Calculated properties

the Ag-In compound Ag2In (space group P63/mmc, no. 194) was studied in WC, where its formation energy equals -0.01 eV/atom.

CsAu3PCl (space group P3m1) was studied in PBE, where its formation energy equals -0.42 eV/atom.

Within PBE, the Ag-Al compound AgAl (space group R-3m, no. 166) (started as CuPt type) is found to have a formation energy of -0.05 eV/atom.

Within vdW-DF-cx, Pb3Si3N8 (space group R3) (remark: doubtful: it includes the strain energy of another functional's geometry) is found to have a formation energy of 0.03 eV/atom.